Computed values

1. AlH2(Me-amd) adsorbed on Al-terminated Ni2Al3(10-11), Me-amd: N,N'-dimethylacetamidinate: optB88-vdW//rev-vdW-DF2 (remark: the same calculation in rev-vdW-DF2 missed its lab check) adsorption energy ΔE_ads (exothermic negative) -3.01 eV, E_form using solid Al and CH4, NH3 and H2 gases as references 0.83 eV